Computed values

r2SCAN gives the Ta5Ga3(3 1 0) surface in I4/mcm an electron work function of 4.19 eV.

r2SCAN predicts that Li2AgAsS4 in I-42m has an incompressibility of 40 GPa.

r2SCAN predicts that Fe4Ti2O9 in Cc has a calculated band gap of 0.00 eV.

r2SCAN predicts that the clinopyroxene MgGeO3(0 1 0) surface in C2/c has a surface energy of 1.04 J/m2.